DFT results

Within HSE06 on r²SCAN+rVV10 geometries, a free-standing wurtzite (P6_3mc) ZnO(0001) slab with 4 cation layers (bare, faces named by its polarization as cut) (remark: not checked against measurements; the film left that phase as it relaxed, and what it became depends on the search) is found to have a slab energy in excess of the bulk crystal divided by the total area of both surfaces of 1.165 J/m2, an E$_{rel}$ (ref. bulk WZ, P63mc) of 328.7 meV per cation and a vacuum level offset ΔE$_{vac}$ (positive polar face minus negative polar face) of 0.00 eV. an unsupported c-HfO$_2$(111) film (P$\bar{4}$3m, 5 cation layers) (F substituted for O at 2 F per O, 2 O replaced per 44 Å² on each face) was studied in r²SCAN+rVV10 (remark: not checked against measurements; the film left that phase as it relaxed, and what it became depends on the search), where its slab excess energy over the bulk crystal and isolated HF and H$_2$O at 0 K, divided by the combined area of both faces equals -0.265 J/m2, its relative energy ΔE with the bulk m-phase (P21/c) and isolated HF and H$_2$O at 0 K as reference states equals 78.7 meV per cation and its absolute electrostatic potential energy difference between the vacuum regions on either side of the slab equals 0.00 eV.